{"compound": "C15 Ir2Y", "space_group": "Fd-3m", "method": "LDA", "DOS within ~0.2 eV of EF [states/eV per atom]": 0.574}
{"compound": "rock-salt zirconium carbide", "method": "r2SCAN", "DOS within ~0.2 eV of EF [states/eV per atom]": 0.134, "intraband plasma frequency ωp (isotropic average) [eV]": 3.208, "product of resistivity and electron mean free path, averaged over directions [10⁻¹⁶ Ω m²]": 32.41}
{"compound": "silver (Ag)", "system": "+1.5% shear strain between [001] and [110]", "method": "r2SCAN", "remark": "doubtful", "DOS within ~0.2 eV of EF [states/eV per atom]": 0.258, "energy relative to the unstrained structure [meV per atom]": 0.149}
{"compound": "ordered RuGe0.5Si0.5", "space_group": "P4/mmm", "method": "r2SCAN", "remark": "doubtful", "DOS within ~0.2 eV of EF [states/eV per atom]": 0.128}
{"compound": "B2 rhodium aluminide", "space_group": "Pm-3m", "system": "at 3 GPa", "method": "PBEsol", "DOS within ~0.2 eV of EF [states/eV per atom]": 0.256, "⟨vF⟩ [10⁵ m/s]": 5.820, "intraband plasma frequency ωp (isotropic average) [eV]": 4.942, "product of resistivity and electron mean free path, averaged over directions [10⁻¹⁶ Ω m²]": 17.00}
{"compound": "AsAlNP", "space_group": "Pmm2", "system": "on the lattice of GaAlNP", "method": "PBEsol", "DOS within ~0.2 eV of EF [states/eV per atom]": 0.274, "⟨vF⟩ [10⁵ m/s]": 6.140, "intraband plasma frequency ωp (isotropic average) [eV]": 4.601, "product of resistivity and electron mean free path, averaged over directions [10⁻¹⁶ Ω m²]": 16.73}
{"compound": "rock-salt niobium monocarbide", "system": "at 10 GPa", "method": "PBE", "DOS within ~0.2 eV of EF [states/eV per atom]": 0.366, "⟨vF⟩ [10⁵ m/s]": 8.037, "intraband plasma frequency ωp (isotropic average) [eV]": 7.488, "product of resistivity and electron mean free path, averaged over directions [10⁻¹⁶ Ω m²]": 7.123}
{"compound": "Al2Ti", "space_group": "P-3m1", "method": "PBEsol", "DOS within ~0.2 eV of EF [states/eV per atom]": 0.942, "⟨vF⟩ [10⁵ m/s]": 3.760}
{"compound": "WVTaC2", "space_group": "R3m", "system": "on the lattice of HfVWC2", "method": "r2SCAN", "DOS within ~0.2 eV of EF [states/eV per atom]": 0.650, "intraband plasma frequency ωp (isotropic average) [eV]": 5.659, "intraband plasma frequency ωp (E ∥ ab) [eV]": 5.318, "free-carrier plasma energy in the c direction [eV]": 6.284, "product of resistivity and electron mean free path, averaged over directions [10⁻¹⁶ Ω m²]": 7.771, "resistivity–mean free path product in the basal plane [10⁻¹⁶ Ω m²]": 8.360}
{"compound": "AlCuTi2", "space_group": "I4/mmm", "method": "optB88-vdW", "DOS within ~0.2 eV of EF [states/eV per atom]": 1.177, "⟨vF⟩ [10⁵ m/s]": 3.115}
{"compound": "GaIn2As3", "space_group": "P-3m1", "method": "LDA", "remark": "doubtful", "DOS within ~0.2 eV of EF [states/eV per atom]": 0.500}
{"compound": "D022 niobium trialuminide", "space_group": "I4/mmm", "method": "r2SCAN", "DOS within ~0.2 eV of EF [states/eV per atom]": 0.116, "GH [GPa]": 115.3, "Hill-averaged Young's modulus [GPa]": 269.9, "stiffness matrix element C11 [GPa]": 265.5, "stiffness matrix element C12 [GPa]": 100.6, "stiffness matrix element C13 [GPa]": 51.07}